DFT results

YAuSi (#189), (10-10) facet, 18.0 Å film / DFT-PBEsol / work function 3.06 eV
Be₂Ge₂P₃Sb (#5) / r2SCAN+rVV10 / volume per atom 19.1 Å3/atom
KP₂BiS₆ (#4), neutral vacant bismuth site (Va_Bi), 40-atom cell, from the pure elements / DFT-HSE06 / ΔEf 3.72 eV
Pd₅Ge (#12), platinum dopant on a palladium site (Pt_Pd) (next to 2 Ge and 9 Pd), 1 in 30 / DFT-HSE06 / density of electronic states g(E) within roughly 0.4 eV on either side of the Fermi level 0.395 states/eV per atom
CdHgTeS (Cc) / DFT-PBEsol / volume per atom 29.4 Å3/atom
ordered HfGa₀.₅Al₁.₅ (#166), scandium dopant on a hafnium site (Sc_Hf), 1 in 8 / DFT-r2SCAN / a-axis length 5.258 Å / unit-cell edge length c 12.75 Å / mean distance between the dopant and its 16 nearest neighbours 3.114 Å / change in cell volume per atom 0.482 %
cobalt tellurite (#62) / N12 (remark: not the ground state; doubtful: it includes the strain energy of another functional's geometry) / formation energy -0.83 eV/atom
Co₃Cu₃Sn₂ (#47) / HISS / calculated band gap 0.00 eV